r2SCAN run on amorphous InGaZnO_x (In/Ga/Zn molar ratio 1/3/2), Ga atom (bonded to 5 O; 2.89 Å from the defect) at interstitial H (charge +1; as a hydroxyl; nearest metals Zn at 2.2 Å, Zn at 2.4 Å, In at 2.6 Å, Zn at 2.6 Å and Ga at 2.9 Å) (remark: not checked against measurements; a learned potential made the glass; without the cell's charged background, about 0.2 eV higher per unit of positive charge; with the core hole its sign may differ) finished: Ga 1s binding energy shift in the initial-state approximation, relative to the Ga mean in the pristine film = 0.23 eV, initial-state ΔBE(Ga 1s) vs. the same atom without the defect = 0.17 eV
r2SCAN run on amorphous InGaZnO_x (In/Ga/Zn molar ratio 3/1/1), Ga atom (bonded to 4 O; 3.53 Å from the defect) at an O vacancy (charge +2; the missing O was bonded to 4 In; nearest metals In at 2.2 Å, In at 2.5 Å, In at 2.6 Å, In at 2.7 Å and In at 3.1 Å) (remark: not checked against measurements; a learned potential made the glass; without the cell's charged background, about 0.2 eV higher per unit of positive charge; with the core hole its sign may differ) finished: Ga 1s binding energy shift in the initial-state approximation, relative to the Ga mean in the pristine film = 0.10 eV, initial-state ΔBE(Ga 1s) vs. the same atom without the defect = 0.08 eV
r2SCAN run on amorphous In-Ga-Zn oxide (In:Ga:Zn = 1:1:2), Ga atom (with a share of the trapped electrons; neighbours O at 1.91, 1.94 and 1.94 Å; nearest metal Ga at 2.44 Å; 1.54 Å from the defect) at an O vacancy holding one H (charge -1; as H on metal; the missing O was bonded to 2 Ga and 1 Zn; nearest metals Ga at 1.5 Å, Ga at 1.7 Å, Zn at 2.1 Å, Zn at 3.2 Å and Zn at 3.4 Å) (remark: not checked against measurements; a learned potential made the glass; metals trap two of the electrons, and in HSE06 such forms are almost never as stable as charge +1; without the cell's charged background, about 0.2 eV higher per unit of positive charge; with the core hole its sign may differ) finished: Ga 1s binding energy shift in the initial-state approximation, relative to the Ga mean in the pristine film = 0.02 eV, initial-state ΔBE(Ga 1s) vs. the same atom without the defect = -0.02 eV
r2SCAN run on amorphous InGaZnO_x (In/Ga/Zn molar ratio 1/4/1), Ga atom (bonded to 5 O; 2.83 Å from the defect) at an O vacancy holding one H (charge -1; as H on metal; the missing O was bonded to 1 In, 1 Ga and 1 Zn; nearest metals Zn at 2.2 Å, Ga at 2.2 Å, In at 2.5 Å, Ga at 2.8 Å and Zn at 3.1 Å) (remark: not checked against measurements; a learned potential made the glass; it may ionize in a larger cell; metals trap two of the electrons, and in HSE06 such forms are almost never as stable as charge +1; without the cell's charged background, about 0.2 eV higher per unit of positive charge; with the core hole its sign may differ) finished: Ga 1s binding energy shift in the initial-state approximation, relative to the Ga mean in the pristine film = 0.12 eV, initial-state ΔBE(Ga 1s) vs. the same atom without the defect = 0.18 eV
r2SCAN run on amorphous GaZnO_x (Ga/Zn = 5/1), Ga atom (bonded to 4 O; 3.00 Å from the defect) at an O vacancy (charge +2; the missing O was bonded to 3 Ga; nearest metals Ga at 1.9 Å, Ga at 2.2 Å, Ga at 2.3 Å, Ga at 3.0 Å and Ga at 3.5 Å) (remark: not checked against measurements; a learned potential made the glass; without the cell's charged background, about 0.2 eV higher per unit of positive charge; with the core hole its sign may differ) finished: Ga 1s binding energy shift in the initial-state approximation, relative to the Ga mean in the pristine film = 0.23 eV, initial-state ΔBE(Ga 1s) vs. the same atom without the defect = 0.18 eV
r2SCAN run on Ga2O3 in the amorphous state, Ga atom (bonded to 4 O; 3.42 Å from the defect) at an O vacancy (charge +2; the missing O was bonded to 4 Ga; nearest metals Ga at 2.1 Å, Ga at 2.1 Å, Ga at 2.3 Å, Ga at 2.4 Å and Ga at 3.1 Å) (remark: not checked against measurements; a learned potential made the glass; without the cell's charged background, about 0.2 eV higher per unit of positive charge; with the core hole its sign may differ) finished: Ga 1s binding energy shift in the initial-state approximation, relative to the Ga mean in the pristine film = 0.28 eV, initial-state ΔBE(Ga 1s) vs. the same atom without the defect = 0.20 eV
r2SCAN run on amorphous InGaZnO_x (In/Ga/Zn molar ratio 1/2/1), Ga atom (bonded to 5 O; 3.95 Å from the defect) at an O vacancy holding one H (charge +1; as H on metal; the missing O was bonded to 1 In and 2 Ga; nearest metals Ga at 1.8 Å, Ga at 2.2 Å, In at 3.3 Å, In at 3.4 Å and Ga at 3.5 Å) (remark: not checked against measurements; a learned potential made the glass; without the cell's charged background, about 0.2 eV higher per unit of positive charge; with the core hole its sign may differ) finished: Ga 1s binding energy shift in the initial-state approximation, relative to the Ga mean in the pristine film = -0.05 eV, initial-state ΔBE(Ga 1s) vs. the same atom without the defect = 0.01 eV
r2SCAN run on amorphous InGaZnO_x (In/Ga/Zn molar ratio 4/1/1), Ga atom (neighbours O at 1.80, 1.83 and 1.90 Å; H at 1.69 Å; nearest metal Zn at 2.87 Å; 1.6 Å from the defect) at an O vacancy holding one H (charge +1; as H on metal; the missing O was bonded to 2 In, 1 Ga and 1 Zn; nearest metals Ga at 1.6 Å, Zn at 2.1 Å, In at 2.4 Å, In at 2.5 Å and Ga at 3.2 Å) (remark: not checked against measurements; a learned potential made the glass; without the cell's charged background, about 0.2 eV higher per unit of positive charge; with the core hole its sign may differ) finished: Ga 1s binding energy shift in the initial-state approximation, relative to the Ga mean in the pristine film = 0.24 eV, initial-state ΔBE(Ga 1s) vs. the same atom without the defect = 0.31 eV
r2SCAN run on amorphous Ga-Zn oxide (Ga:Zn = 2:1), Ga atom (bonded to 4 O; 2.94 Å from the defect) at an O vacancy holding one H (charge -1; as H on metal; the missing O was bonded to 2 Ga and 1 Zn; nearest metals Ga at 1.4 Å, Zn at 1.8 Å, Ga at 2.2 Å, Ga at 3.1 Å and Ga at 3.2 Å) (remark: not checked against measurements; a learned potential made the glass; metals trap two of the electrons; without the cell's charged background, about 0.2 eV higher per unit of positive charge; with the core hole its sign may differ) finished: Ga 1s binding energy shift in the initial-state approximation, relative to the Ga mean in the pristine film = 0.59 eV, initial-state ΔBE(Ga 1s) vs. the same atom without the defect = 0.22 eV
r2SCAN run on amorphous InGaO_x (In/Ga = 3/1), Ga atom (neighbours O at 1.82, 1.82, 1.86 and 1.90 Å; nearest metal Ga at 3.17 Å), pristine, quenched model 7 (remark: not checked against measurements; a learned potential made the glass) finished: Ga 1s binding energy shift in the initial-state approximation, relative to the Ga mean in the pristine film = -0.41 eV
r2SCAN run on amorphous InGaZnO_x (In/Ga/Zn molar ratio 3/2/1), Ga atom (bonded to 4 O and 1 H; to 5 O without the defect; 1.74 Å from the defect) at an O vacancy holding one H (charge -1; as H on metal; the missing O was bonded to 1 In, 1 Ga and 1 Zn; nearest metals In at 1.9 Å, Ga at 2.0 Å, Zn at 2.4 Å, In at 2.5 Å and Ga at 3.0 Å) (remark: not checked against measurements; a learned potential made the glass; it may ionize in a larger cell; metals trap two of the electrons, and in HSE06 such forms are almost never as stable as charge +1; includes a lasting rearrangement of the glass; without the cell's charged background, about 0.2 eV higher per unit of positive charge; with the core hole its sign may differ) finished: Ga 1s binding energy shift in the initial-state approximation, relative to the Ga mean in the pristine film = 0.38 eV, initial-state ΔBE(Ga 1s) vs. the same atom without the defect = 0.55 eV
r2SCAN run on amorphous InGaO_x (In/Ga = 2/1), Ga atom (neighbours O at 1.84, 1.87, 1.89, 1.99 and 2.16 Å; nearest metal Ga at 2.86 Å), pristine, quenched model 6 (remark: not checked against measurements; a learned potential made the glass) finished: Ga 1s binding energy shift in the initial-state approximation, relative to the Ga mean in the pristine film = 0.04 eV
r2SCAN run on amorphous InGaZnO_x (In/Ga/Zn molar ratio 2/1/1), Ga atom (with a share of the trapped electrons; neighbours O at 1.84, 1.87 and 1.90 Å; nearest metal In at 2.65 Å; 1.56 Å from the defect) at an O vacancy with one H 2.6 Å away (charge -1; as H on metal; the missing O was bonded to 1 In, 1 Ga and 2 Zn; the metals nearest to the vacant site are Ga at 1.6 Å, In at 1.7 Å, Zn at 2.2 Å, Zn at 2.3 Å and Zn at 3.6 Å) (remark: not checked against measurements; a learned potential made the glass; metals trap two of the electrons, and in HSE06 such forms are almost never as stable as charge +1; without the cell's charged background, about 0.2 eV higher per unit of positive charge; with the core hole its sign may differ) finished: Ga 1s binding energy shift in the initial-state approximation, relative to the Ga mean in the pristine film = 0.00 eV, initial-state ΔBE(Ga 1s) vs. the same atom without the defect = 0.07 eV
r2SCAN run on amorphous InGaO_x (In/Ga = 1/5), Ga atom (bonded to 4 O; 3.64 Å from the defect) at an O vacancy holding one H (charge +1; as H on metal; the missing O was bonded to 3 Ga; nearest metals Ga at 1.8 Å, Ga at 1.9 Å, Ga at 2.2 Å, Ga at 3.6 Å and Ga at 3.8 Å) (remark: not checked against measurements; a learned potential made the glass; without the cell's charged background, about 0.2 eV higher per unit of positive charge; with the core hole its sign may differ) finished: Ga 1s binding energy shift in the initial-state approximation, relative to the Ga mean in the pristine film = 0.18 eV, initial-state ΔBE(Ga 1s) vs. the same atom without the defect = 0.41 eV
r2SCAN run on amorphous GaZnO_x (Ga/Zn = 1/1), Ga atom (bonded to 4 O; 3.84 Å from the defect) at an O vacancy (charge +2; the missing O was bonded to 2 Ga and 1 Zn; nearest metals Zn at 2.5 Å, Ga at 2.9 Å, Ga at 2.9 Å, Zn at 2.9 Å and Ga at 3.1 Å) (remark: not checked against measurements; a learned potential made the glass; includes a lasting rearrangement of the glass; without the cell's charged background, about 0.2 eV higher per unit of positive charge; with the core hole its sign may differ) finished: Ga 1s binding energy shift in the initial-state approximation, relative to the Ga mean in the pristine film = -0.30 eV, initial-state ΔBE(Ga 1s) vs. the same atom without the defect = -0.08 eV
r2SCAN run on amorphous InGaZnO_x (In/Ga/Zn molar ratio 2/3/1), Ga atom (bonded to 4 O; 3.50 Å from the defect) at an O vacancy (charge 0; the missing O was bonded to 2 In, 1 Ga and 1 Zn; nearest metals In at 1.9 Å, Ga at 2.2 Å, Zn at 2.4 Å, In at 2.8 Å and Ga at 3.5 Å) (remark: not checked against measurements; a learned potential made the glass; with the core hole its sign may differ) finished: Ga 1s binding energy shift in the initial-state approximation, relative to the Ga mean in the pristine film = 0.13 eV, initial-state ΔBE(Ga 1s) vs. the same atom without the defect = 0.11 eV
r2SCAN run on amorphous In-Ga oxide (In:Ga = 1:2), Ga atom (bonded to 4 O; 3.52 Å from the defect) at an O vacancy (charge 0; the missing O was bonded to 2 In and 1 Ga; nearest metals In at 1.6 Å, Ga at 1.8 Å, In at 2.7 Å, Ga at 3.0 Å and Ga at 3.3 Å) (remark: not checked against measurements; a learned potential made the glass; with the core hole its sign may differ) finished: Ga 1s binding energy shift in the initial-state approximation, relative to the Ga mean in the pristine film = 0.18 eV, initial-state ΔBE(Ga 1s) vs. the same atom without the defect = -0.07 eV
r2SCAN run on amorphous InGaZnO_x (In/Ga/Zn molar ratio 10/1/1), Ga atom (bonded to 4 O; 2.86 Å from the defect) at interstitial H (charge -1; as a hydroxyl; nearest metals In at 2.5 Å, In at 2.7 Å, In at 2.8 Å, Ga at 2.8 Å and Ga at 2.9 Å) (remark: not checked against measurements; a learned potential made the glass; it may ionize in a larger cell; metals trap two of the electrons, and in HSE06 such forms are almost never as stable as charge +1; without the cell's charged background, about 0.2 eV higher per unit of positive charge; with the core hole its sign may differ) finished: Ga 1s binding energy shift in the initial-state approximation, relative to the Ga mean in the pristine film = -0.23 eV, initial-state ΔBE(Ga 1s) vs. the same atom without the defect = 0.08 eV
r2SCAN run on amorphous InGaO_x (In/Ga = 1/1), Ga atom (bonded to 4 O; 3.42 Å from the defect) at an O vacancy holding two H (charge +2; as one H on metal and a hydroxyl; the missing O was bonded to 2 In and 2 Ga; nearest metals Ga at 2.0 Å, In at 2.3 Å, Ga at 2.3 Å, In at 3.0 Å and In at 3.3 Å) (remark: not checked against measurements; a learned potential made the glass; without the cell's charged background, about 0.2 eV higher per unit of positive charge; with the core hole its sign may differ) finished: Ga 1s binding energy shift in the initial-state approximation, relative to the Ga mean in the pristine film = -0.08 eV, initial-state ΔBE(Ga 1s) vs. the same atom without the defect = 0.23 eV
r2SCAN run on amorphous In-Ga-Zn oxide (In:Ga:Zn = 1:3:6), Ga atom (bonded to 4 O; 3.02 Å from the defect) at an O vacancy holding one H (charge -1; as H on metal; the missing O was bonded to 1 Ga and 3 Zn; nearest metals Zn at 1.5 Å, Ga at 1.7 Å, Zn at 2.0 Å, Zn at 2.3 Å and Ga at 3.4 Å) (remark: not checked against measurements; a learned potential made the glass; metals trap two of the electrons, and in HSE06 such forms are almost never as stable as charge +1; without the cell's charged background, about 0.2 eV higher per unit of positive charge; with the core hole its sign may differ) finished: Ga 1s binding energy shift in the initial-state approximation, relative to the Ga mean in the pristine film = -0.09 eV, initial-state ΔBE(Ga 1s) vs. the same atom without the defect = -0.05 eV
r2SCAN run on amorphous Ga-Zn oxide (Ga:Zn = 1:5), Ga atom (bonded to 4 O; 3.25 Å from the defect) at interstitial H (charge -1; as H on metal; nearest metals Zn at 1.6 Å, Zn at 1.7 Å, Zn at 2.8 Å, Zn at 3.1 Å and Zn at 3.2 Å) (remark: not checked against measurements; a learned potential made the glass; usually not the lowest form at this charge; includes a lasting rearrangement of the glass; without the cell's charged background, about 0.2 eV higher per unit of positive charge; with the core hole its sign may differ) finished: Ga 1s binding energy shift in the initial-state approximation, relative to the Ga mean in the pristine film = -0.15 eV, initial-state ΔBE(Ga 1s) vs. the same atom without the defect = 0.05 eV
r2SCAN run on a-InGaZnO4 model prepared by cooling at 3 K/ps, Ga atom (bonded to 4 O; 3.88 Å from the defect) at interstitial H (charge +1; as a hydroxyl; nearest metals Ga at 2.2 Å, Zn at 2.4 Å, Zn at 2.4 Å, Zn at 2.5 Å and In at 2.7 Å) (remark: not checked against measurements; a learned potential made the glass; without the cell's charged background, about 0.2 eV higher per unit of positive charge; with the core hole its sign may differ) finished: Ga 1s binding energy shift in the initial-state approximation, relative to the Ga mean in the pristine film = 0.01 eV, initial-state ΔBE(Ga 1s) vs. the same atom without the defect = 0.04 eV